First-principles data

Task: estimate the DFT-LDA result for tetragonal Si3CGe2 in I-4m2 (uniaxial [110] strain of -3.6%, laterally clamped).
Answer: density of states within about 0.2 eV of the Fermi level 0.094 states/eV per atom, energy relative to the unstrained cell 12.45 meV/atom and uniaxial stress, positive in tension -6.637 GPa

Q: What does r2SCAN meta-GGA give for tetragonal Cu2AlIr in P4mm?
A: The density of states within about 0.2 eV of the Fermi level is 0.283 states/eV per atom, the mean Fermi velocity is 6.509 10⁵ m/s, the Drude plasma energy (mean over directions) is 5.293 eV, the Drude plasma energy (in the basal plane) is 5.911 eV, the Drude plasma energy (along c) is 3.764 eV and the resistivity times mean free path, ρλ (mean over directions) is 13.10 10⁻¹⁶ Ω m².

Q: What does GGA-PBEsol give for γ-MoC in P-6m2 (+2% biaxial strain parallel to (0001), zero out-of-plane strain)?
A: The density of states within about 0.2 eV of the Fermi level is 0.223 states/eV per atom, the mean Fermi velocity is 5.557 10⁵ m/s, the energy relative to the unstrained cell is 20.99 meV/atom and the mean in-plane stress, positive in tension is 15.83 GPa.

Q: What does DFT-LDA give for Pd3In2Ge in P6/mmm?
A: The density of states within about 0.2 eV of the Fermi level is 0.524 states/eV per atom.

Q: What does GGA-PBEsol give for trigonal Sc2Te in P-3m1?
A: The density of states within about 0.2 eV of the Fermi level is 1.553 states/eV per atom, the mean Fermi velocity is 1.639 10⁵ m/s, the shear modulus (Hill average) is 25.31 GPa, the Young's modulus (Hill average) is 66.53 GPa, the elastic constant C11 is 97.06 GPa and the elastic constant C12 is 28.08 GPa.

Task: estimate the HSEsol result for orthorhombic IrB in Cmcm.
Answer: density of states within about 0.2 eV of the Fermi level 0.070 states/eV per atom and energy relative to the P4/nmm structure -35.89 meV/atom

Task: estimate the rVV10 result for Mo2SnS6 in P-3m1.
Answer: density of states within about 0.2 eV of the Fermi level 0.312 states/eV per atom, shear modulus (Hill average) 29.68 GPa, Young's modulus (Hill average) 73.48 GPa, elastic constant C11 148.7 GPa, elastic constant C12 29.61 GPa and elastic constant C13 19.15 GPa

Task: estimate the HSE06 hybrid DFT result for tetragonal InAu in I4_1/amd.
Answer: density of states within about 0.2 eV of the Fermi level 0.316 states/eV per atom